Simulation summary

Formula & Symmetry & System & Theory & Result \\
\hline
FePd2Au & P4/mmm & - & PBEsol+DMFT & largest lasting moment of a d shell in the paramagnet 2.864 μB; largest instantaneous moment of a d shell 2.994 μB \\
1T-Se$_{2}$V & - & - & PBEsol+DMFT & largest lasting moment of a d shell in the paramagnet 0.703 μB; largest instantaneous moment of a d shell 1.964 μB \\
BMn & Cmcm, no. 63 & $\mathrm{Fe_{Mn}}$, 1-in-12 replacement & PBEsol+DMFT & largest lasting moment of a d shell in the paramagnet 1.382 μB; largest instantaneous moment of a d shell 2.292 μB \\
AgSrTe$_{3}$V & P2$_{1}$/m, no. 11 & (001) surface plane, 9.4 Å slab & PBEsol+DMFT & largest lasting moment of a d shell in the paramagnet 2.471 μB; largest instantaneous moment of a d shell 2.800 μB \\
LaNi$_{2}$ScSn$_{2}$ & P$\bar{3}$m1, no. 164 & - & PBEsol+DMFT & largest lasting moment of a d shell in the paramagnet 0.046 μB; largest instantaneous moment of a d shell 0.988 μB \\
Co$_{2}$Cu$_{5}$ & R$\bar{3}$m, no. 166 & $\mathrm{Ga_{Co}}$, Ga doping level: 25% & PBEsol+DMFT & largest lasting moment of a d shell in the paramagnet 0.929 μB; largest instantaneous moment of a d shell 1.643 μB \\
Mn$_{2}$NPd & C2/m, no. 12 & $\mathrm{C_{N}}$, 1-in-8 replacement & PBEsol+DMFT & largest lasting moment of a d shell in the paramagnet 3.148 μB; largest instantaneous moment of a d shell 3.433 μB \\
C$_{2}$CrTaV & R3m, no. 160 & - & PBEsol+DMFT & largest lasting moment of a d shell in the paramagnet 0.365 μB; largest instantaneous moment of a d shell 1.935 μB; mass enhancement of the quasiparticles 1.233 \\